Q: What does r2SCAN give for Nb3InLiCl9 (P-1)?
A: The elastic tensor component C11 is 48.8 GPa, the elastic tensor component C12 is 12.6 GPa, the elastic tensor component C13 is 11.3 GPa, the elastic tensor component C22 is 35.3 GPa, the elastic tensor component C23 is 16.6 GPa and the elastic tensor component C33 is 34.1 GPa.

Q: What does r2SCAN give for MnCr6V2 (C2/m)?
A: The elastic tensor component C44 is 85.9 GPa, the elastic tensor component C55 is 95.2 GPa, the elastic tensor component C66 is 83.9 GPa, the elastic tensor component C15 is 29.4 GPa, the elastic tensor component C25 is -9.0 GPa and the elastic tensor component C35 is -20.5 GPa.

Task: estimate the r2SCAN result for Cu2O5Se (C2/m).
Answer: elastic tensor component C46 20.0 GPa

Task: estimate the r2SCAN result for InNi2Dy4Ge4 (C2/m).
Answer: elastic tensor component C46 5.9 GPa

Task: estimate the r2SCAN result for BaSi2TeO8 (C2/m).
Answer: elastic tensor component C44 44.7 GPa, elastic tensor component C55 45.8 GPa, elastic tensor component C66 54.4 GPa, elastic tensor component C15 -18.4 GPa, elastic tensor component C25 -21.7 GPa and elastic tensor component C35 -20.6 GPa

Task: estimate the r²SCAN+rVV10 result for C2H6NI2 (P-1).
Answer: elastic tensor component C24 1.5 GPa, elastic tensor component C25 -1.9 GPa, elastic tensor component C26 0.8 GPa, elastic tensor component C34 0.4 GPa, elastic tensor component C35 3.7 GPa and elastic tensor component C36 -1.8 GPa

Q: What does r2SCAN give for Sr2YNbO6 (P21/c)?
A: The elastic tensor component C44 is 81.0 GPa, the elastic tensor component C55 is 72.8 GPa, the elastic tensor component C66 is 85.6 GPa, the elastic tensor component C15 is -1.3 GPa, the elastic tensor component C25 is 6.6 GPa and the elastic tensor component C35 is -7.8 GPa.

Task: estimate the r2SCAN result for Mg4CaSi2 (P42/mnm).
Answer: elastic tensor component C11 98.4 GPa, elastic tensor component C12 24.8 GPa, elastic tensor component C13 28.4 GPa, elastic tensor component C33 116 GPa, elastic tensor component C44 37.0 GPa and elastic tensor component C66 27.7 GPa